Calculated properties

When Al(EtCp) adsorbed on Al-terminated RuAl(100) is calculated with optB88-vdW//rev-vdW-DF2 (remark: the same calculation in rev-vdW-DF2 missed its lab check on binding energies), the harmonic Gibbs free energy of adsorption at 10 Pa and 200 °C is 0.35 eV, the harmonic Gibbs free energy of adsorption at 10 Pa and 300 °C is 0.63 eV and the harmonic Gibbs free energy of adsorption at 10 Pa and 400 °C is 0.90 eV.
We ran rev-vdW-DF2 on AlH(CH3)2 adsorbed on Al-terminated θ-CuAl2(001) (remark: this method missed its lab check on binding energies) and found that its harmonic Gibbs free energy of adsorption at 10 Pa and 200 °C is -0.23 eV, its harmonic Gibbs free energy of adsorption at 10 Pa and 300 °C is 0.02 eV and its harmonic Gibbs free energy of adsorption at 10 Pa and 400 °C is 0.28 eV.
When SiBrCl3 adsorbed on Si-terminated Mo5Si3(110) is calculated with rev-vdW-DF2 (remark: this method missed its lab check on binding energies), the harmonic Gibbs free energy of adsorption at 10 Pa and 200 °C is 0.82 eV, the harmonic Gibbs free energy of adsorption at 10 Pa and 300 °C is 1.07 eV and the harmonic Gibbs free energy of adsorption at 10 Pa and 400 °C is 1.32 eV.
We ran rev-vdW-DF2 on AlH(CH3)2 adsorbed on the Al/Co-terminated CoAl(110) surface (remark: this method missed its lab check on binding energies; some starts fell apart, so it may be short-lived) and found that its harmonic Gibbs free energy of adsorption at 10 Pa and 200 °C is -1.29 eV, its harmonic Gibbs free energy of adsorption at 10 Pa and 300 °C is -1.04 eV and its harmonic Gibbs free energy of adsorption at 10 Pa and 400 °C is -0.79 eV.
We ran rev-vdW-DF2 on Al(C2H5)Br2 on Al-terminated gamma-TiAl(110) (remark: this method missed its lab check on binding energies) and found that its harmonic Gibbs free energy of adsorption at 10 Pa and 200 °C is -0.49 eV, its harmonic Gibbs free energy of adsorption at 10 Pa and 300 °C is -0.21 eV and its harmonic Gibbs free energy of adsorption at 10 Pa and 400 °C is 0.06 eV.
When Rh(acac)(CO)2 adsorbed on Al/Rh-terminated RhAl(110) (acac: acetylacetonate) is calculated with optB88-vdW//rev-vdW-DF2 (remark: the same calculation in rev-vdW-DF2 missed its lab check on binding energies), the harmonic Gibbs free energy of adsorption at 10 Pa and 200 °C is -1.14 eV, the harmonic Gibbs free energy of adsorption at 10 Pa and 300 °C is -0.81 eV and the harmonic Gibbs free energy of adsorption at 10 Pa and 400 °C is -0.49 eV.
We ran optB88-vdW//rev-vdW-DF2 on SiCl2 on a NiSi(010) surface terminated by both Ni and Si atoms (indexed with b < a < c) (remark: the same calculation in rev-vdW-DF2 missed its lab check on binding energies) and found that its harmonic Gibbs free energy of adsorption at 10 Pa and 200 °C is -1.27 eV, its harmonic Gibbs free energy of adsorption at 10 Pa and 300 °C is -1.00 eV and its harmonic Gibbs free energy of adsorption at 10 Pa and 400 °C is -0.74 eV.
We ran rev-vdW-DF2 on surface-bound SiH3N(CH3)2 on silicon-terminated NiSi2(111) (remark: this method missed its lab check on binding energies) and found that its harmonic Gibbs free energy of adsorption at 10 Pa and 200 °C is 0.48 eV, its harmonic Gibbs free energy of adsorption at 10 Pa and 300 °C is 0.76 eV and its harmonic Gibbs free energy of adsorption at 10 Pa and 400 °C is 1.03 eV.